Computed values

crystal  case  method  remark  min. Ru-Ru bond distance [Å]  longest Ru–Ru bond length [Å]  bond length between surface Ru and adsorbate C [Å]
bare Ru(0001) slab  surface Ru atom (bonded to 9 Ru, and to C of the adsorbate; 0.1 Å above the adsorbate-free surface's top heavy atom; one of 2 alike) beside intact adsorbed W(CO)6, adsorption density 0.99 nm⁻²  r²SCAN+rVV10  at best metastable, as a reacted form is lower  2.68  2.76  2.01